Crystal  System  Functional  Remark  Result
the aqueous equilibrium [Ce(C4H4O6)(H2O)6]²⁺ ⇌ [Ce(C4H4O6)(OH)(H2O)4]⁺ + H2O + H⁺  ligand, in any protonation state: L-tartrate  ωB97M-V/SMD//B3LYP-D4 with 12 explicit outer waters  this method missed its lab check; the method's mean absolute error on like measurements is 1.6 log units  acid dissociation exponent at 25 °C -0.3; ΔrG° at 25 °C -1.8 kJ mol⁻¹
reaction of [Sr(C₃H₃O₄)(H₂O)₆]⁺ with H₂O in water to give [Sr(C₃H₂O₄)(H₂O)₇] and H⁺  ligand, in any protonation state: malonate  PBE0-D3(BJ)/SMD//B3LYP-D4 with 12 explicit outer waters  the same calculation in ωB97M-V/SMD missed its lab check; the method's mean absolute error on like measurements is 2.2 log units  acid dissociation exponent at 25 °C 2.1
the aqueous equilibrium [Fe(C3H4N2)2(H2O)4]³⁺ ⇌ [Fe(C3H4N2)2(OH)(H2O)3]²⁺ + H⁺  ligand, in any protonation state: imidazole  PBE0-D3(BJ)/SMD//B3LYP-D4 with no outer waters and a literature proton hydration energy  the same calculation in ωB97M-V/SMD missed its lab check; the method's mean absolute error on like measurements is 4.1 log units  acid dissociation exponent at 25 °C -2.5
formation of [As(C₄H₂O₆)(OH)₃]²⁻(aq) and H⁺(aq) from [As(C₄H₃O₆)(OH)₃]⁻(aq)  ligand, in any protonation state: L-tartrate  r2SCAN-D4/SMD//B3LYP-D4 with no outer waters and a literature proton hydration energy  the same calculation in ωB97M-V/SMD missed its lab check; the method's mean absolute error on like measurements is 4.0 log units  acid dissociation exponent at 25 °C 5.4